LDA predicts that Zr2CoSi2 (C2/m) (+1.6% [010] uniaxial strain) has a D(E) averaged from about 0.2 eV below to about 0.2 eV above EF of 0.722 states/eV per atom.
HISS gives CoGe (P6/mmm) a D(E) averaged from about 0.2 eV below to about 0.2 eV above EF of 0.204 states/eV per atom.
HSE06 gives Ta2V3Ge (R-3m) a D(E) averaged from about 0.2 eV below to about 0.2 eV above EF of 0.626 states/eV per atom.
mBEEF gives Ta3In (P4/mmm) a D(E) averaged from about 0.2 eV below to about 0.2 eV above EF of 0.525 states/eV per atom and a mean carrier speed at the Fermi energy of 3.735 10⁵ m/s.